Simulation summary

## thermal ALD of HfSi on Si-terminated HfSi(210) (axes b < c < a) from Hf(CH3)2Cp2, then Si2Cl6, then H2, doses: 10 Pa for 2 s then 100 Pa for 10 s then 100 Pa for 10 s, with 5 s purges
a mean-field microkinetic model on rev-vdW-DF2 (worse than guessing on published processes) results
remark: this model missed its lab check; the model has no sink for the precursor's carbon, so any that stays limits growth; some by-products' volatility is assumed; no growth of HfSi, with solid HfC favoured; that may be false, as this functional puts deposition too far uphill
net Hf GPC at 400 °C: 0.033 atoms/nm²
net Si GPC at 400 °C: 0.025 atoms/nm²